Simulation summary

crystal & case & theory & remark & C_Q(¹¹⁵In) [MHz] \\
\hline
amorphous InGaZnO4 (cooled at 3 K/ps) & In atom (bonded to 5 O; 3.74 Å from the defect) at an O vacancy holding one H (charge +1; as H on metal; the missing O was bonded to 1 Ga and 3 Zn; nearest metals Ga at 1.8 Å, Zn at 1.9 Å, Zn at 2.9 Å, Zn at 3.1 Å and Ga at 3.3 Å) & LAK on r2SCAN geometries & such values missed their lab check, which had only other elements; a learned potential made the glass; includes a lasting rearrangement of the glass & 230 \\